First-principles data

Formula & Symmetry & Case & Functional & Remark & Result \\
\hline
Sr₂CaAg₃ (101̄0) surface & P3̄m1, trigonal & 13.9 Å film & r2SCAN & - & density of states within about 0.2 eV of the Fermi energy 0.782 states/eV per atom \\
Ti₃CuZn₂ (1 1 0) surface & P4/mmm, tetragonal & 3.9 Å film & HSE06 & - & density of states within about 0.2 eV of the Fermi energy 0.997 states/eV per atom \\
Y₃PdZn₃Si₂ (101̄0) surface & P6̄2m, hexagonal & 17.6 Å film & r2SCAN & - & density of states within about 0.2 eV of the Fermi energy 0.421 states/eV per atom \\
Ta₃V₃Rh₂ & R32, rhombohedral & - & rMS-RPBEl & - & density of states within about 0.2 eV of the Fermi energy 0.681 states/eV per atom \\
CaLaZnIn & - & thin film exposing the (110) face, about 8 Å thick & HSE06 & - & density of states within about 0.2 eV of the Fermi energy 0.427 states/eV per atom \\
Co₄Zn (1 1 0) surface & I4/m, tetragonal & 11.8 Å film & PBEsol & - & density of states within about 0.2 eV of the Fermi energy 1.203 states/eV per atom; electron spin polarization in an energy window around E_F -71.32 %; largest atomic spin magnetic moment 1.855 μB \\
Sr₂RuGa₃ (101̄0) surface & P6₃/mmc, hexagonal & 9.9 Å film & r2SCAN & - & density of states within about 0.2 eV of the Fermi energy 0.584 states/eV per atom \\
Zr₆AuAg (1 0 0) surface & I4/mmm, tetragonal & 11.2 Å film & HSE06 & - & density of states within about 0.2 eV of the Fermi energy 0.924 states/eV per atom \\
Mg3PdAu & Cmcm & (110) surface, 9.0 Å film & TM & doubtful & density of states within about 0.2 eV of the Fermi energy 0.428 states/eV per atom \\
Y₂SbTe & P4/mmm, tetragonal & - & LDA & - & density of states within about 0.2 eV of the Fermi energy 0.395 states/eV per atom; mean Fermi speed 6.863 10⁵ m/s \\
CaAuZn₃ (1 1 0) surface & Cmcm, orthorhombic & 15.3 Å film & PBEsol & - & density of states within about 0.2 eV of the Fermi energy 0.473 states/eV per atom \\
SrAl & - & thin film exposing the (101̄0) face, about 12 Å thick, with Ga for the outermost Al & r2SCAN & - & density of states within about 0.2 eV of the Fermi energy 0.737 states/eV per atom \\
FeAs₄ (1 1 0) surface & C2/m, monoclinic & 10.5 Å film & OFR2 & - & density of states within about 0.2 eV of the Fermi energy 0.322 states/eV per atom \\
V₇Mo₂ (1 0 0) surface & C2/m, monoclinic & 13.5 Å film & r2SCAN & - & density of states within about 0.2 eV of the Fermi energy 1.210 states/eV per atom \\
NiSe & R-3m & sheet, 2 layers & HSE06+D3(BJ) & - & density of states within about 0.2 eV of the Fermi energy 0.549 states/eV per atom \\
Mo₆Cr₇ (101̄1) surface & R3̄m, rhombohedral & 4.1 Å film & PBEsol & doubtful & density of states within about 0.2 eV of the Fermi energy 1.441 states/eV per atom; electron spin polarization in an energy window around E_F 1.71 %; largest atomic spin magnetic moment 2.255 μB \\